Calculated properties

FeAl₂B₂ in P4/mbm, neutral B_Fe, 40-atom cell by hybrid DFT (HSE06) → density of states within about 0.4 eV of the Fermi level 0.155 states/eV per atom, spin polarisation near the Fermi level 1.15 %, net spin moment of the cell 7.167 μB, largest spin moment on one atom 1.711 μB
Sr₂Pd₃Ge in R-3m by hybrid DFT (HSE06) → density of states within about 0.4 eV of the Fermi level 0.340 states/eV per atom
MgCu₂O₃ in Pmmn by r2SCAN+D3(BJ)-ATM → density of states within about 0.4 eV of the Fermi level 0.338 states/eV per atom
ZrNiCu₄ in F-43m, neutral Ni_Cu, 24-atom cell by hybrid DFT (HSE06) → density of states within about 0.4 eV of the Fermi level 0.354 states/eV per atom
MgLa₂Pd₃As₄ in P-4m2 by r2SCAN+SOC → density of states within about 0.4 eV of the Fermi level 0.321 states/eV per atom
Y₄Au₃Zn in P4/mmm, neutral V_Zn, 32-atom cell by DFT (r2SCAN) → density of states within about 0.4 eV of the Fermi level 0.624 states/eV per atom
Mg₄IrZn in I4/mcm, Pt_Ir, 1 in 8 by DFT (r2SCAN) → density of states within about 0.4 eV of the Fermi level 0.380 states/eV per atom
Ru₂NiB₂ in P4/mbm by DFT (PBEsol) → density of states within about 0.4 eV of the Fermi level 0.634 states/eV per atom
YCu6Ge2 in P4/mmm, neutral Cu vacancy (14-fold site), 36-atom cell by rMS-RPBEl → density of states within about 0.4 eV of the Fermi level 0.333 states/eV per atom
PtPd3Cu3 in R-3 by DFT (r2SCAN) → density of states within about 0.4 eV of the Fermi level 0.877 states/eV per atom
MgVF6 in R-3 by DFT (PBEsol) → density of states within about 0.4 eV of the Fermi level 0.510 states/eV per atom, spin polarisation near the Fermi level 99.78 %, largest spin moment on one atom 0.834 μB
Sr2Au4AlSn3 in P-4m2, Eu substituting for Sr, 1 in 6 by mBEEF → density of states within about 0.4 eV of the Fermi level 0.495 states/eV per atom, spin polarisation near the Fermi level 26.04 %, net spin moment of the cell 7.071 μB, largest spin moment on one atom 6.701 μB